Computed values

TlPdInF6 (space group C2, no. 5)
functional: r²SCAN shifted to the HSE06 gap
long-wavelength refractive index: 1.59
ε_∞: 2.53
index of refraction at 589 nm: 1.61
Δn (long-wavelength limit): 0.076
optical birefringence at 589 nm: 0.081
constringence: 34

FeCo3Ga2 (space group P4/mmm, no. 123)
functional: r2SCAN meta-GGA
DOS at the Fermi level: 0.34 per eV per atom

Sc4Al3 (space group P6/mmm, no. 191)
functional: r2SCAN meta-GGA
3d-projected electron count per Sc site in the occupied bands: 1.9
centre of gravity of the occupied Sc 3d states with respect to the Fermi energy: -0.95 eV
3p-projected electron count per Al site in the occupied bands: 2.5
centre of gravity of the occupied Al 3p states with respect to the Fermi energy: -2.62 eV

Zr4SnC2S (space group P-6m2, no. 187)
functional: r2SCAN meta-GGA
density of states at the Fermi level with spin-orbit coupling: 0.37 per eV per atom

NbPt2Cu (space group Pmmn, no. 59)
functional: r2SCAN meta-GGA
reflectance (λ = 450 nm): 53 %
reflectance (λ = 550 nm): 56 %
reflectance (λ = 633 nm): 55 %
reflectance (λ = 650 nm): 55 %

BaLa2S4 (space group Cmcm, no. 63)
functional: HSE06 hybrid DFT
computed minimum direct band gap: 2.53 eV
computed fundamental gap including spin–orbit effects: 2.43 eV

skutterudite ThOs4As12
functional: HSE06 hybrid DFT
computed band-gap energy: 0.71 eV

NaMnAm3Ti3O12 (space group P1, no. 1)
functional: r²SCAN+U
remark: One compound that might be among its lowest competing phases, Na5Mn6Am11Ti10O48 (structure by analogy, space group P1, with 80 atoms in its primitive cell), went uncalculated, so the energy above the hull may be too low
E above hull: 26 meV per atom

SnBi (space group Imm2, no. 44)
functional: r²SCAN+rVV10
volume-normalized absorption cross section of a small nanosphere in water (400–700 nm): 7.7 μm²/μm³
volume-normalized absorption cross section of a small nanosphere in water (700–1350 nm): 1.3 μm²/μm³

Ba2Ge3Si (space group Fmmm)
functional: r2SCAN meta-GGA
PDOS(E_F) of barium 5d orbitals per eV per atom of Ba: 0.25
PDOS(E_F) of germanium 4s orbitals per eV per atom of Ge: 0.11
PDOS(E_F) of germanium 4p orbitals per eV per atom of Ge: 0.30
PDOS(E_F) of silicon 3p orbitals per eV per atom of Si: 0.33

Nb6MoPt (space group I4/mmm, no. 139)
functional: r2SCAN meta-GGA
formation energy: -0.21 eV/atom

FePt4Ag (space group P4/mmm, no. 123)
functional: r2SCAN meta-GGA
elastic constant C11: 373 GPa
elastic constant C12: 118 GPa
elastic constant C13: 167 GPa
elastic constant C33: 278 GPa
elastic constant C44: 70.5 GPa
elastic constant C66: 35.1 GPa

K4Cu3MgF12 (space group Cmmm)
functional: r2SCAN meta-GGA
net spin moment: 0.15 μB per atom

BaCo(PO4)2 (space group R-3, no. 148)
functional: r²SCAN+U shifted to the HSE06 gap
computed blueshift of the absorption onset from the bandgap: 0.09 eV
direct absorption onset at α = 10 μm⁻¹: 2.62 eV
optical absorption coefficient for vertical transitions at a wavelength of 589 nm: 0.00 per μm
ideal solar conversion efficiency of a 0.5 micron thick PV cell without phonon-assisted absorption: 10.4 %

La3Ag2Au4 (space group C2/m, no. 12)
functional: r2SCAN meta-GGA
G: 15.4 GPa
E-modulus: 43.3 GPa
Poisson's ratio ν: 0.40
density ρ: 10.8 g/cm³
bulk modulus: 65.2 GPa
universal elastic anisotropy (A_U): 1.4

LaY2In2 (space group Cmcm, no. 63)
functional: r2SCAN meta-GGA
free-carrier plasma frequency: 2.45 eV
root-mean-square Fermi velocity: 2.66 ×10⁵ m/s
interconnect figure of merit ρλ: 23.4 ×10⁻¹⁶ Ω m²
min. plasma freq.: 1.29 eV
maximum plasma frequency: 2.94 eV
resistivity × MFP along the best axis: 15.9 ×10⁻¹⁶ Ω m²

CdBeO2 (space group I-42d, no. 122)
functional: r2SCAN meta-GGA
elastic constant C11: 262 GPa
elastic constant C12: 125 GPa
elastic constant C13: 134 GPa
elastic constant C33: 148 GPa
elastic constant C44: 94.4 GPa
elastic constant C66: 67.4 GPa

Rb2PtAs (space group Cmcm, no. 63)
functional: r²SCAN+rVV10
shortest Pt–As bond length: 2.43 Å
shortest Rb–As bond length: 3.45 Å

RbMgAsCl6 (space group P312, no. 149)
functional: r²SCAN+rVV10 shifted to the HSE06 gap
refractive index for 589 nm light polarised normal to the c axis: 1.93
refractive index n_c at 589 nm: 1.89

C8H9CoNO6 (space group P-1, no. 2)
functional: r²SCAN+rVV10
formation energy: -0.61 eV/atom

CsZnPS4 (space group P2_1/m, no. 11)
functional: r²SCAN+rVV10
electric field gradient (EFG) V_zz at cesium nuclei: 2.45 ×10²¹ V/m²
(V_xx − V_yy)/V_zz at the Cs site: 0.81
magnitude of C_Q(Cs): 0.203 MHz
highest zero-field quadrupole resonance frequency of the Cs nuclei: 0.041 MHz
electric field gradient (EFG) V_zz at zinc nuclei: -4.67 ×10²¹ V/m²
(V_xx − V_yy)/V_zz at the Zn site: 0.55

MgB12C2 (space group C2/c, no. 15)
functional: r²SCAN shifted to the HSE06 gap
refractive index for 589 nm light polarised at an angle of 37° to the a-axis: 2.69
RI at 589 nm (along b): 2.69
589 nm refractive index for polarization 53° off the c-axis: 2.81

La2Ni4InGa (space group P-3m1, no. 164)
functional: r2SCAN meta-GGA
atomic volume: 19.2 Å^3/atom

Hf2Zn2Ga (space group Cmmm, no. 65)
functional: r2SCAN meta-GGA
free-carrier plasma energy without interband screening: 3.62 eV
minimum Drude plasma frequency over polarization directions: 3.26 eV
first (lowest) plasmon energy: 16.33 eV
opaque-surface solar absorptance α_sol: 45 %
fraction of daylight transmitted by a 10-nm-thick film: 25 %
spectral width of the indefinite-permittivity range: 0.00 eV